{"formula": "HCOO adsorbed on Ru(0001)", "case": "slab area 1.02 × 10⁻¹⁴ cm² per cell", "xc": "r²SCAN+rVV10//rev-vdW-DF2", "remark": "lies above a mixture of thinner and denser layers in rev-vdW-DF2", "E_f/adsorbate (mean) at 2.9 per nm², gas references H2O, CH4 and H2 [eV]": 0.62, "E_f/adsorbate (mean) at 3.9 per nm², gas references H2O, CH4 and H2 [eV]": 0.60}